HSE06 run on Au-Rh compound Au3Rh in Pm-3m, No. 221 finished: bulk modulus K = 172 GPa